First-principles data

At the r2SCAN with semicore states level, an O atom (bonded to 1 In, 1 Ga and 1 Zn at 1.83 to 2.04 Å) in low-density non-crystalline InGaZnO4 (mass density 5.24 g/cm³) (defect-free, melt-quenched sample 8) (remark: such values missed their lab check; a learned potential made the glass) shows a ¹⁷O C_Q of 6.06 MHz.